We ran GAM on CsZnAs in P63/mmc and found that its lowest ω_opt(Γ) (< 0 if imaginary) is 19.33 cm-1.

When Au2AgZn in P4/mmm (at 8 GPa) is calculated with HSE06, the lowest ω_opt(Γ) (< 0 if imaginary) is 72.85 cm-1.

When AgCu2InSe4 in I-42m is calculated with r2SCAN, the lowest ω_opt(Γ) (< 0 if imaginary) is 52.15 cm-1.

We ran vdW-DF3-opt1 on AlHKSb in R3m and found that its lowest ω_opt(Γ) (< 0 if imaginary) is 90.06 cm-1.

We ran MACE-MPA-0 (machine-learned potential) on Ag2Ga3Ta in P4mm and found that its lowest ω_opt(Γ) (< 0 if imaginary) is 24.70 cm-1.

We ran r²SCAN+D3(BJ) on 2H-Se2W (+1.2% [11-20]/[1-100] shear strain) and found that its lowest ω_opt(Γ) (< 0 if imaginary) is 22.20 cm-1.

When Se4Sn2TaTe2 in C2/m is calculated with r²SCAN+D3(BJ), the lowest ω_opt(Γ) (< 0 if imaginary) is -48.19 cm-1.

We ran SevenNet-l3i5 (machine-learned potential) on AlIn3P3Sb in Cm and found that its lowest ω_opt(Γ) (< 0 if imaginary) is 46.13 cm-1.

When tetra-auricupride (AuCu) is calculated with EAM (force field), the lowest ω_opt(Γ) (< 0 if imaginary) is 148.2 cm-1.

We ran PET-OMat-S (machine-learned potential) on BaBi4Cs4Sr3 in I-42m (ε_biax = -1.6% in the (001) plane) and found that its lowest ω_opt(Γ) (< 0 if imaginary) is 26.73 cm-1.

We ran PBEsol on BaIn2 in Imma (ε_biax = +0.75% in the (001) plane) and found that its lowest ω_opt(Γ) (< 0 if imaginary) is 57.35 cm-1.

We ran r²SCAN+D3(BJ)-ATM on CsTlO2 in R-3m (-0.75% biaxial strain in the (0001) plane) and found that its lowest ω_opt(Γ) (< 0 if imaginary) is 53.06 cm-1, its ε_∞ (isotropic average) is 5.055 and its isotropically averaged refractive index n(λ → ∞) is 2.248.

We ran HSE06 on ClCsHORb in P1 (+1.5% (001) biaxial strain, out-of-plane dimension fixed) and found that its lowest ω_opt(Γ) (< 0 if imaginary) is 34.30 cm-1.

We ran PBEsol on Ge2W in P6_222 (in the CrGe2 lattice) and found that its lowest ω_opt(Γ) (< 0 if imaginary) is 121.7 cm-1.

When C4Si3Ta in R3m is calculated with PET-OMAD-S (machine-learned potential), the lowest ω_opt(Γ) (< 0 if imaginary) is 80.37 cm-1.

When InPd2Sn in P4/mmm is calculated with HSE06, the lowest ω_opt(Γ) (< 0 if imaginary) is 74.77 cm-1.